Calculated properties

At the LDA level, hexagonal BiPd in P63/mmc shows a density of states within about 0.2 eV of the Fermi level of 0.477 states/eV per atom and a mean Fermi velocity of 8.524 10⁵ m/s.
According to vdW-DF-C09, a two-dimensional structure of monoclinic SSe2TeZr2 in Pm (2 monolayers) (remark: doubtful) has a density of states within about 0.2 eV of the Fermi level of 0.123 states/eV per atom.
According to PBEsol, a film with its surfaces parallel to the (10-10) planes of PbPt (thickness of about 11 Å, with substitution of the outermost Pb by Sn) (remark: doubtful: the k-mesh, or the interpolation on it, may be too coarse) has a density of states within about 0.2 eV of the Fermi level of 0.559 states/eV per atom.
At the vdW-DF2 level, a (11-20)-oriented trigonal Al2CoNi2Ti surface in P3m1 (6.2-Å-thick slab) shows a density of states within about 0.2 eV of the Fermi level of 0.949 states/eV per atom.
According to r²SCAN, a (001)-oriented monoclinic CoPd surface in C2/m (4.4-Å-thick slab) has a density of states within about 0.2 eV of the Fermi level of 0.814 states/eV per atom, a spin polarisation near the Fermi level of -68.86 % and a largest spin moment on one atom of 2.173 μB.
At the PBEsol level, a (001)-oriented orthorhombic NiSiTi surface in Pnma (3.5-Å-thick slab) shows a density of states within about 0.2 eV of the Fermi level of 1.165 states/eV per atom.
According to PBEsol, Na6ZnGe2 in C2/m has a density of states within about 0.2 eV of the Fermi level of 0.098 states/eV per atom.
At the PBE level, a (100)-oriented tetragonal CoFeNi surface in I4mm (6.2-Å-thick slab) shows a density of states within about 0.2 eV of the Fermi level of 1.032 states/eV per atom, a spin polarisation near the Fermi level of -68.97 % and a largest spin moment on one atom of 2.894 μB.